Calculated properties

r²SCAN+rVV10 gives the ligand transfer F* + SiCl3(CH3) → Cl* + SiFCl2(CH3), which hands Cl to a top Al atom (originally bonded to 2 O and 2 F) on surface-fluorinated α-Al2O3(0001), 10.2 F nm⁻² (1.37 nm² supercell) (remark: the starting site has a lower form) a Bader charge of the reacting Al atom at the transition state of 2.59 e, a Bader charge of the reacting F atom at the transition state of -0.91 e, a Bader charge of the reacting Si atom at the transition state of 2.95 e and a Bader charge of the reacting Cl atom at the transition state of -0.75 e.